First-principles data

1. Zn2CdHg2Se2Te3 [P1], P1 order with 59% unlike pairs: HSE06 hybrid DFT (remark: doubtful: it includes the strain energy of another functional's geometry) energy relative to the Cm order with 54% unlike pairs 0.060 meV/atom
2. monoclinic In8P3Sb5 [Cm, No. 8], Cm order with 29% unlike pairs: PET-OMat-S (machine-learned potential) energy relative to the Cm order with 54% unlike pairs 9.036 meV/atom
3. monoclinic Cu2CaSiSe3Te [Cm, No. 8], Cm order with 44% unlike pairs: r2SCAN meta-GGA (remark: doubtful: it includes the strain energy of another functional's geometry) energy relative to the Cm order with 54% unlike pairs 8.674 meV/atom